DFT results

[r2SCAN+rVV10] magnesium and tungsten co-doped o-Hf0.5Zr0.5O2 (Pbcn), dopant contents 6.25% Mg and 6.25% W of cation sites, fully relaxed Hf14Zr14Mg2W2O64 supercell, one special quasi-random structure: average Bader charge per Mg atom = 1.77 e, average Bader charge per Hf atom = 2.73 e, average Bader charge per Zr atom = 2.70 e, average Bader charge per W atom = 3.17 e, average Bader charge per O atom = -1.34 e